First-principles data

crystal, symmetry, system, method, remark, result
a bilayer of MoSSe (S-Mo-Se from the bottom) on MoSSe (Se-Mo-S from the bottom) sliding from AbA BcB to AbA CaC stacking, -, "at -2% biaxial strain, sites lettered from the bottom, anions in capitals", optB86b-vdW, the same calculation in r2SCAN+rVV10 missed its lab check; sensitive to the choice of valence shells, width of a shear stacking boundary according to the Frenkel-Kontorova model 4.09 nm
hydroxylated β-Ga₂O₃(010) surface with 5.8 terminal and 5.8 bridging OH groups per nm², -, "surface O atom (bonded to H, and to Sn of the adsorbate; accepting an H bond from O; 0.5 Å above the adsorbate-free surface's top heavy atom) beside the adsorbed product of the step O-Sn(NMe2)3* + H2O → O-Sn(NMe2)2(OH)* + HNMe2 (earlier: Sn(NMe2)4 binds at O-H and loses NMe2 as HNMe2), θ = 0.73 nm⁻²", r2SCAN on r2SCAN+rVV10 geometries, the product may have lower forms, O Bader charge (ground state) -1.29 e; q_Bader(O) with the core hole (hole charge included) -0.80 e
reaction of adsorbed N₂H₄ with adsorbed Br to give adsorbed NH₂NH and adsorbed HBr on Mo(321) pre-covered with 6.3 Br atoms per nm², -, surface cell area 1.11 nm², optB88-vdW//rev-vdW-DF2, "the same calculation in rev-vdW-DF2 missed its lab check on clean surfaces' barriers; the layer rearranges into a higher form than its reference, and a lower one may exist", activation barrier with respect to the separately adsorbed reactants 1.85 eV; reverse Ea relative to isolated adsorbed products 0.66 eV
baddeleyite (ZrO₂), -, "carbon at the oxygen position neighboring carbon at the oxygen position, charge -1, spin 1/2, on the O site with 4 Zr at a mean 2.21 Å and the O site with 3 Zr at a mean 2.09 Å, about C1 symmetry, nucleus: Zr with 6 O at 2.08 to 2.29 Å and 1 C at 2.38 Å, 3.72 Å from the atom with the most spin", DD-PBE0 on HSE06 geometries, this charge is never the stable one, local spin population from Voronoi analysis 0.065 electrons
amorphous phase of TeO₂, -, "reaction Te-O + H2O → Te-OH + H-O of one molecule with one Te-O bond, attack at the Te of one TeO4 unit, 1.86 Å bond taken as typical, leaving O shared by 2 Te with a bridging angle of 156°", PBE0-D3(BJ) on r2SCAN+rVV10 geometries, a learned potential made the glass, calculated band gap Eg at Γ of the pristine host (no molecule present) 4.59 eV; calculated supercell band gap at Γ with the unreacted molecule nearby 4.58 eV; calculated E_LUMO − E_HOMO at Γ for the TS cell 4.42 eV; calculated zone-centre energy gap of the cell at the product geometry 4.44 eV
monoclinic HfO₂(1̄11) fluorinated to 18.3 F atoms/nm², -, "surface Hf atom (bonded to 3 O and 4 F, and to Cl of the adsorbate; 2.1 Å below the adsorbate-free surface's top heavy atom) beside intact adsorbed AlMe2Cl, θ = 0.76 nm⁻²", r2SCAN on r2SCAN+rVV10 geometries, "the surface is metastable, as it has a lower form; a bond of the surface opens", Hf Bader charge (ground state) 2.71 e
ordered Sc₀.₁₂₅Al₀.₈₇₅N, "Cm, #8", "palladium in an interstitial position, atomically ordered alloy", HSE06, a lower state may be missing; not converged with the cell's size; this method missed its lab check on levels, zero-phonon line for electron capture in charge state +1 3.62 eV; lattice relaxation energy for electron capture by the +1 charge state 0.78 eV; average vibrational quantum for electron capture by a centre of charge +1 71 meV; classical barrier for nonradiative electron capture in the +1 charge state 2.59 eV; vertical emission energy for radiative electron capture by the +1 state 2.84 eV; full width at half maximum of the emission band at room temperature for electron capture at charge +1 0.59 eV
ceria (CeO₂), -, zirconium at the cerium position, DD-RSH-CAM, -, lower end of the stable charge-state range 0.00 e